First-principles data

With r2SCAN, we obtain for ThBaTe3 (101) (space group Pnma) a surface energy of 0.2 J/m².
With r2SCAN, we obtain for the (114) surface of Be2GeSiN4 (space group P-4m2) a surface energy of 2.5 J/m².
With PBEsol, we obtain for Hf3ON (012) (space group Fddd) a surface energy of 1.8 J/m².
Calculations on Bi2Ge2O7 (331) (space group Fd-3m) with r2SCAN (remark: may be polar) yield a surface energy of 0.9 J/m².
Calculations on CuBiOSe (100) (space group P4/nmm) with r2SCAN+rVV10 yield a surface energy of 0.7 J/m².
Calculations on TaCu2AgSe4 (101) (space group P-42m) with r2SCAN yield a surface energy of 0.5 J/m².
Calculations on Al2PdO4 (211) (space group I-42d) with r2SCAN (remark: may be polar) yield a surface energy of 1.4 J/m².
With r2SCAN, we obtain for BeB2S4 (210) (space group Pc) a surface energy of 0.5 J/m².